| formula | symmetry | case | method | ⁶⁹Ga quadrupole coupling constant [MHz] | local spin population from Voronoi analysis [electrons] |
|---|---|---|---|---|---|
| wurtzite GaN | P63mc | vacancy of Ga, charge 0, spin 3/2, about C3v symmetry, nucleus: Ga with 4 N at 1.92 to 1.96 Å, 1.92 Å from the atom with the most spin, mean of 6 alike | DD-PBE0 on HSE06 geometries | 8.18 | -0.004 |